Simulation summary

MS-PBEl run on FePt4 (R-3m), (10-11) surface, 9.4 Å film finished: calculated band gap Eg = 0.00 eV
N12 run on NbMo3SSe7 (P3m1, no. 156), neutral Cu in an interstitial position (Cu_{i}), 36-atom cell, from the pure elements (remark: doubtful: it includes the strain energy of another functional's geometry) finished: E_form = 0.35 eV
HSE06 run on Sc6GeS5 (C2/m, no. 12), substitutional B on the S site (B_{S}) (site 3 of 3), 1 in 20 (remark: doubtful) finished: energy of substitution = 2.15 eV
PBEsol run on Ti2Ni2CuAl5 (100) surface (P4/mbm, no. 127), 4.3 Å film finished: surface energy = 2.09 J/m²
vdW-DF-C09 run on FeAlF6 (R-3), neutral Fe-on-Al antisite, 32-atom cell finished: total spin moment per cell = 25 Bohr magnetons, highest spin magnetic moment among all atomic sites = 4.191 Bohr magnetons
r2SCAN run on hexagonal gadolinium oxide (0001) surface (P-3m1, no. 164), 5.8 Å film finished: highest spin magnetic moment among all atomic sites = 6.752 Bohr magnetons
r2SCAN+SOC run on Pt3Zn2 (R-3m), (10-11) surface, 9.7 Å film finished: E_vac − EF = 4.87 eV
r2SCAN+SOC run on CdHg6SeTe6 (Imm2, no. 44), substitutional Tl on the Hg site (Tl_{Hg}) (site 1 of 3), 1 in 12 (remark: doubtful: it includes the strain energy of another functional's geometry) finished: energy of substitution = 0.56 eV
HISS run on MgZrPdZn (110) surface (F-43m, no. 216), 18.3 Å film finished: E_vac − EF = 3.90 eV
r2SCAN+rVV10 run on TaMoSe3Te (Pmm2, no. 25) finished: unit-cell parameter a = 3.436 Å, cell length b = 13.32 Å, length of lattice vector c = 5.960 Å
r2SCAN run on GaAl4P4As (010) surface (Cm, no. 8), 7.8 Å film finished: surface energy = 0.96 J/m²
r2SCAN run on Mg2HgZnSe4 (I-42m) finished: isotropic shear modulus μ (Hill approximation) = 18.88 GPa, Young's modulus E in the Hill approximation = 50.65 GPa, second-order elastic constant C11 = 69.01 GPa, second-order elastic constant C12 = 46.65 GPa, second-order elastic constant C13 = 45.46 GPa, second-order elastic constant C33 = 65.67 GPa
PBEsol run on AgIn4 (I4/mmm, no. 139) finished: second-order elastic constant C44 = 3.80 GPa, isotropic Poisson ratio (VRH) = 0.439, longitudinal sound velocity vl (polycrystalline) = 2.728 km s⁻¹, transverse wave speed cT in a polycrystalline solid = 0.898 km s⁻¹, Debye temperature derived from elastic moduli = 106.7 K
r2SCAN+SOC run on BaAuAl6 (P4/mmm, no. 123), neutral Ba-on-Al antisite defect (Ba_{Al}) (5-fold site), 32-atom cell finished: N(E) within ~0.4 eV of EF = 0.299 states/eV per atom
r2SCAN+D3(BJ)-ATM run on K3NaCu2As2 (Pm, no. 6), neutral missing As atom (V_{As}) (9-fold site), 32-atom cell finished: total spin moment per cell = 1 Bohr magnetons, highest spin magnetic moment among all atomic sites = 0.065 Bohr magnetons
PBEsol run on fct CoPt, substitutional Mn on the Co site (Mn_{Co}), 12.5% Mn finished: unit-cell parameter a = 2.667 Å, length of lattice vector c = 3.683 Å, doped-site bond distance d_avg, averaged over the 12 nearest neighbours = 2.665 Å, per-atom volume change ΔV/V0 = 1.153 %
MACE-MPA-0 (machine-learned potential) run on CaNi2Cu4 (I4/mmm), (101) surface, 3.8 Å film finished: surface energy = 1.38 J/m²
PBEsol run on ZrTiPd2Cu2Al2 (P-4m2, no. 115), substitutional vanadium on the Ti site, 1 in 4 finished: N(E) within ~0.4 eV of EF = 0.433 states/eV per atom
PBEsol run on Cu4ZnCoPb2Se8 (Amm2, no. 38) finished: mass per unit volume = 6.473 g/cc, ⟨dNN⟩ = 2.398 Å, unit-cell parameter a = 8.145 Å, cell length b = 8.162 Å, length of lattice vector c = 11.00 Å, mean nearest-neighbour (NN) distance of cobalt for a coordination number of 4 = 2.268 Å
r2SCAN+rVV10 run on Fe7Co2 (0001) surface (P-3m1, no. 164), 7.3 Å film finished: surface energy = 3.45 J/m²
PBEsol run on Zr6Ga2Al (10-10) surface (P-62m, no. 189), 6.5 Å film finished: surface energy = 2.01 J/m²
WC run on V4GaS8 (001) surface (F-43m, no. 216), 14.3 Å film finished: N(E) within ~0.2 eV of EF = 0.604 states/eV per atom
HSE06 run on In5AlAs6 (C2), Sn substituting for Al, 1 in 4 (remark: doubtful) finished: energy of substitution = 1.54 eV
r2SCAN run on Na2ZnO2 (P21/c, no. 14) finished: unit-cell parameter a = 7.700 Å, cell length b = 5.950 Å, length of lattice vector c = 5.670 Å